DFT results

Compound	Symmetry	Case	Functional	Remark	Result
C<sub>3</sub>NNb<sub>4</sub>	Pm-3m	constrained to the V<sub>4</sub>C<sub>3</sub>N lattice	PBEsol	-	mean distance to the nearest neighbour 2.054 Å; mean distance from the Nb site to its 6 nearest neighbours 2.054 Å
BaMnO<sub>5</sub>Y<sub>2</sub>	I4/mcm	-	r2SCAN	-	largest spin moment on one atom 4.290 μB
Te<sub>2</sub>W	-	sheet, uniaxially strained by -1.5% along a shortest lattice vector	HSE06@PBE	doubtful: the step to a band edge, which was taken from another method's bands, may not hold here	electron affinity 3.13 eV
Cd<sub>3</sub>GeO<sub>4</sub>	Cm	-	LDA	-	density of states within about 0.2 eV of the Fermi level 0.181 states/eV per atom
rutile TiO2	P42/mnm	+5.4% shear strain between [110] and [001]	GFN1-xTB (tight binding)	-	lowest optical phonon at the zone centre (negative if imaginary) -194.0 cm⁻¹
Ca2TiSnO6	Fm-3m	-	MACE-MPA-0 (machine-learned potential)	-	lowest optical phonon at the zone centre (negative if imaginary) -222.3 cm⁻¹
Se	P3<sub>1</sub>21	uniaxial strain ∥ [11-20]: -2%	PBE+D3(BJ)	-	electron effective mass 0.09 electron masses
TiPtTe4	P2/m	-	LDA	doubtful: it includes the strain energy of another functional's geometry	formation energy -0.44 eV per atom
SnSi3C4	Cm	-	PBEsol	-	volume 11.6 Å³ per atom
CLi<sub>4</sub>SrTe	R3m	at 9 gigapascals	rSCAN	-	volume 15.0 Å³ per atom
LaLuAl2O6	I-42m	at 3 GPa	r²SCAN+D3(BJ)	-	electron effective mass 0.69 electron masses
ordered AlAs<sub>0.5</sub>Sb<sub>0.5</sub>	P3m1	-	PET-MAD-S 1.6 (machine-learned potential)	-	bulk modulus 59 GPa
wurtzite SiGe	P63mc	-	r2SCAN	-	volume 21.3 Å³ per atom
BaCCd<sub>2</sub>Se	P3m1	-1% (0001) biaxial strain	LDA	-	computed smallest direct gap 0.148 eV
β-N<sub>4</sub>Si<sub>3</sub>	P6<sub>3</sub>/m	uniaxial [1-100] strain of +3.6%, laterally clamped	PBEsol	-	hole mass (harmonic mean over directions) 1.035 m_e; energy relative to the unstrained cell 16.63 meV/atom; uniaxial stress, positive in tension 13.84 GPa
GeO<sub>7</sub>SiY<sub>2</sub>	C2/m	uniaxial strain ∥ [100]: -1%	PBEsol	-	volume 13.5 Å³ per atom